Calculated properties

formula; system; theory; remark; result
interstitial H near the interface of HfO2/SiO2 on Si(110); 6.5 Å on the Si side of interface 1, the top Si(110) face under SiO2, coordinated by 2 Si at charge +1 and by 1 Si at charge -1; TASK; "one site in one model; the same calculation in HSE06 missed its lab check"; defect level (+1/-1) above E_V of silicon 0.63 eV
O-decorated regular Si-Si bond near the Si4O5N2/Si(001) interface; 0.1 Å into the a-Si4O5N2 from interface 2; TASK; "one site in one model; one charge is only metastable; the same calculation in HSE06 missed its lab check"; defect level (+2/+1) above E_V of silicon -0.14 eV
B-for-Si substitution near the HfO2/Si(001) interface; in amorphous HfO2, 0.0 Å from interface 1, where the upper (001) face of Si meets HfO2; HISS; "one site in one model; a metastable level in HSE06; the same calculation in HSE06 missed its lab check"; defect level (0/-1) above E_V of silicon 0.69 eV
O vacancy with added 2 H near the interface of SiO2 on Si(001) (model 3); 5.6 Å into the a-SiO2 from interface 1; r²SCAN; "one site in one model; one charge is only metastable; the passivant doesn't stay bonded at the defect; includes a wider rearrangement of the stack; its depth differs with its charge; the same calculation in HSE06 missed its lab check"; defect level (+2/0) above E_V of silicon -1.71 eV
H interstitial near the Si3N4–Si(111) interface; depth 0.3 Å in Si (interface 1), bonded to 1 N in charge state +1 and to 1 Si in charge state -1; r²SCAN; "one site in one model; one charge is only metastable; the same calculation in HSE06 missed its lab check"; defect level (0/-1) above E_V of silicon 1.07 eV
H-decorated V_Si near the Si2N2O/Si(001) interface; 3.5 Å from interface 1 on the Si side; TASK; "one site in one model; a broken-symmetry spin state; the same calculation in HSE06 missed its lab check"; defect level (0/-1) above E_V of silicon 0.55 eV